First-principles data

## ordered Sn0.125Ge0.125Si0.75 (#156), V_Ge^{×} center, relative to the pure elements, supercell of 32 atoms
DFT (r2SCAN) results
formation enthalpy: 3.49 eV

## Ca9Sn3O2 (#164), V_Sn^{×} center (site 2 of 2), relative to the pure elements, supercell of 28 atoms
r2SCAN+D3(BJ)-ATM results
remark: doubtful: it includes the strain energy of another functional's geometry
formation enthalpy: 4.32 eV

## MgPb3SnS5 (#8), Pb_i^{×} center, relative to the pure elements, supercell of 30 atoms
DFT (r2SCAN) results
formation enthalpy: 2.37 eV

## MgIn2Bi (#123), Bi_In^{×} center, relative to the pure elements, supercell of 32 atoms
DFT (PBEsol) results
remark: doubtful
formation enthalpy: 0.03 eV

## Mo4SSe5Te2 (P3m1), neutral Mo vacancy (site 4 of 4), 36-atom cell, from the pure elements
MACE-MPA-0+D3(BJ) (machine-learned potential) results
formation enthalpy: 2.93 eV

## Ca2Zn3Ga4Al (#115), Ca_i^{×} center, relative to the pure elements, supercell of 30 atoms
hybrid DFT (HSE06) results
remark: doubtful: it includes the strain energy of another functional's geometry
formation enthalpy: 2.91 eV

## ordered In0.75Ga0.25Sb (#115), Sb_i^{×} center, relative to the pure elements, supercell of 32 atoms
hybrid DFT (HSE06) results
remark: doubtful: it includes the strain energy of another functional's geometry
formation enthalpy: 3.29 eV

## ordered Hf0.25Zr0.75Sb0.5As0.5 (#156), O_i^{×} center, relative to the pure elements, supercell of 32 atoms
r2SCAN+rVV10 results
formation enthalpy: -1.94 eV

## MgCd4Zn3S8 (Pm), neutral S vacancy (site 3 of 8), 32-atom cell, from the pure elements
DFT (r2SCAN) results
formation enthalpy: 3.61 eV

## InAl5Sb6 (#6), V_In^{×} center, relative to the pure elements, supercell of 48 atoms
PET-OMat-S (machine-learned potential) results
formation enthalpy: 2.07 eV

## ordered PbSe0.375Te0.625 (#25), V_Te^{×} center (site 2 of 3), relative to the pure elements, supercell of 32 atoms
DFT-LDA results
remark: doubtful: it includes the strain energy of another functional's geometry
formation enthalpy: 2.30 eV

## Au5Ag (#123), N_i^{×} center, in the silver-rich limit, using a cell of 24 atoms
DFT (PBEsol) results
formation enthalpy: 3.93 eV

## LaNiGeN (P4/nmm), neutral La vacancy, 32-atom cell, from the pure elements
hybrid DFT (HSE06) results
remark: doubtful: it includes the strain energy of another functional's geometry
formation enthalpy: 4.85 eV

## Ba2AuSi (#160), V_Au^{×} center, relative to the pure elements, supercell of 28 atoms
DFT (PBEsol) results
formation enthalpy: 1.88 eV

## MgSc4Ir2Cu (#166), Cu_Ir^{×} center, relative to the pure elements, supercell of 32 atoms
DFT (r2SCAN) results
formation enthalpy: 1.96 eV

## YTaCo4B4 (#123), V_B^{×} center (5-fold site), relative to the pure elements, supercell of 40 atoms
DFT (PBEsol) results
formation enthalpy: 3.27 eV